First-principles data

1. amorphous InGaZnO4 quenched at 270 K/ps, O atom (bonded to 2 In, 1 Ga and 1 Zn; 3.51 Å from the defect) at an O vacancy holding one H (charge +1; as H on metal; the missing O was bonded to 1 In, 1 Ga and 1 Zn; nearest metals Ga at 1.8 Å, Zn at 1.9 Å, In at 2.2 Å, Zn at 3.2 Å and Ga at 3.2 Å): r2SCAN (remark: such values missed their lab check; a learned potential made the glass) C_Q(¹⁷O) -1.31 MHz, asymmetry parameter η of the electric field gradient tensor 0.29